Simulation summary

B₄Cr in Pnnm, r2SCAN structure, axes c < a < b; r²SCAN + Boltzmann transport with a constant relaxation time (remark: this method missed its lab check on Hall coefficients for a constant mean free path; so anisotropic that a polycrystal's value can lie far from the mean); ordinary Hall coefficient R0 at 295 K in a weak field parallel to a (negative for electron-like carriers): -2.67 ×10⁻¹⁰ m³/C; ordinary RH (B ∥ b, B → 0, 295 K): -28.9 ×10⁻¹⁰ m³/C; ordinary weak-field Hall coefficient at 295 K with the field along the c axis (negative for electron-like carriers): 10.8 ×10⁻¹⁰ m³/C; 295 K ordinary Hall coeff. (low field, avg. over directions, − for electrons, + for holes): -6.93 ×10⁻¹⁰ m³/C
C11b MoSi₂; r²SCAN + Boltzmann transport with electron-phonon scattering (remark: this method missed its lab check on Hall coefficients for a constant mean free path); ordinary Hall coefficient R0 at 295 K in a weak field parallel to a (negative for electron-like carriers): -4.78 ×10⁻¹⁰ m³/C; ordinary weak-field Hall coefficient at 295 K with the field along the c axis (negative for electron-like carriers): 59.0 ×10⁻¹⁰ m³/C; 295 K ordinary Hall coeff. (low field, avg. over directions, − for electrons, + for holes): 16.5 ×10⁻¹⁰ m³/C; phonon-limited Hall mobility at 295 K from direction-averaged transport coefficients: 110 cm2/V·s
body-centered cubic Ta, r2SCAN structure; LAK + Boltzmann transport with a constant relaxation time (remark: the same calculation in r2SCAN missed its lab check on Hall coefficients for a constant mean free path); ordinary Hall effect (OHE) coefficient at 295 K (weak field, negative for electrons): 0.745 ×10⁻¹⁰ m³/C
Zr3Au2Al in Fd-3m, r2SCAN structure; PBEsol + Boltzmann transport with a constant relaxation time (remark: the same calculation in r2SCAN missed its lab check on Hall coefficients for a constant mean free path); ordinary Hall effect (OHE) coefficient at 295 K (weak field, negative for electrons): 12.7 ×10⁻¹⁰ m³/C